formula, symmetry, case, functional, remark, result
Cl12 Co1 Sc7, R-3, "Cl_i^0, 40-atom supercell", DFT-PBEsol, doubtful, net spin magnetic moment per cell 0.282 μB; maximum atom-resolved spin moment 0.013 μB
Br2 Cl4 Cs2 Zr1, C2/m, "v_Cs^0, 36-atom supercell", vdW-DF-C09, -, net spin magnetic moment per cell 0.907 μB; maximum atom-resolved spin moment 0.100 μB
As1 Bi1 Cs2 Sr2, P4mm, "Ge_Bi, substitution level 1/4", DFT-HSE06, -, net spin magnetic moment per cell 1 μB; maximum atom-resolved spin moment 0.432 μB
O4 Pu1 Sr1, R-3m, "v_O^0 (10-fold site), 24-atom supercell", N12, -, net spin magnetic moment per cell 9.999 μB; maximum atom-resolved spin moment 3.198 μB
O4 S3 Y4, Amm2, "v_Y^0 (site 3 of 3), 33-atom supercell", BEEF-vdW, -, net spin magnetic moment per cell 0.946 μB; maximum atom-resolved spin moment 0.138 μB
Mg1 Se2, Pnnm, "v_Mg^0, 24-atom supercell", PBEsol+D3(BJ), doubtful, net spin magnetic moment per cell 0.329 μB; maximum atom-resolved spin moment 0.031 μB
tritin tetroxide, P2_1/c, "Fe_Sn (3-fold site), substitution level 1/12", r2SCAN+rVV10, -, net spin magnetic moment per cell 4 μB; maximum atom-resolved spin moment 3.352 μB
Hf2 S6 Ti1, -, "v_Ti^0 in a sheet, 36-atom supercell", HISS, doubtful, net spin magnetic moment per cell 4 μB
Al3 Ga1 In4 N8, Cm, "v_In^0 (site 4 of 4), 32-atom supercell", DFT-r2SCAN, -, net spin magnetic moment per cell 3 μB; maximum atom-resolved spin moment 0.664 μB
As1 F5 Fr2 O1, I4mm, "v_Fr^0, 36-atom supercell", optB88-vdW, "doubtful: the moment doesn't fit the electron count, so bands are partly filled on this k-mesh", net spin magnetic moment per cell 0.667 μB; maximum atom-resolved spin moment 0.236 μB
Cd2 Cu1 Ga1 S4, Cm, "Cd_Ga^0, 32-atom supercell", r2SCAN+D4, doubtful, net spin magnetic moment per cell 0.187 μB; maximum atom-resolved spin moment 0.094 μB
Bi2 In1 O6 Sc1, R3, "Cd_Sc, 14.3% Cd-doped", DFT-HSE06, -, net spin magnetic moment per cell 1 μB